Calculated properties

formula  case  theory  remark  result
H interstitial at the SiO2/Si0.5Ge0.5(001) interface (Si0.5Ge0.5 strained to Si)  within amorphous SiO2, 1.1 Å off interface 2, attached to 2 Si in charge state q = +1, to 1 Si in charge state q = -1  HSE06 hybrid DFT  one site in one model; its rebonding leaves an atom further out short of a bond; its depth differs with its charge; this method missed its lab check  thermodynamic charge transition level ε(+1/0) referenced to the Si0.5Ge0.5 valence band maximum 0.17 eV; trap level (+1/0) below EC of Si0.5Ge0.5 0.57 eV; E(+1/0) − EV, with EV of amorphous SiO2 4.78 eV; E_CBM(a-SiO2) − ε(+1/0) 2.70 eV; thermodynamic charge transition level ε(0/-1) referenced to the Si0.5Ge0.5 valence band maximum 0.27 eV; trap level (0/-1) below EC of Si0.5Ge0.5 0.47 eV
Si vacancy near the interface of coherently strained Si0.5Ge0.5 on a Si(001) substrate  7.5 Å from interface 1 into the Si, bonded to 4 Si atoms  HSE06 hybrid DFT  one site in one model; one charge is only metastable; this method missed its lab check  thermodynamic charge transition level ε(+2/+1) referenced to the Si0.5Ge0.5 valence band maximum -0.41 eV; trap level (+2/+1) below EC of Si0.5Ge0.5 1.15 eV; energy of the +2/+1 charge transition level above the valence-band maximum of silicon 0.10 eV; (+2/+1) charge transition level below the CBM of Si 1.03 eV; thermodynamic charge transition level ε(+1/0) referenced to the Si0.5Ge0.5 valence band maximum -0.36 eV; trap level (+1/0) below EC of Si0.5Ge0.5 1.09 eV
Si dangling bond (backed by two Si and one Ge) with N in place of the Si near the interface of HfO2/SiO2 on Si0.5Ge0.5(001) strained to Si  0.6 Å into Si0.5Ge0.5 from interface 1 (top (001) face of Si0.5Ge0.5, in contact with SiO2)  HSE06 hybrid DFT  one site in one model; this method missed its lab check  thermodynamic charge transition level ε(0/-1) referenced to the Si0.5Ge0.5 valence band maximum 0.71 eV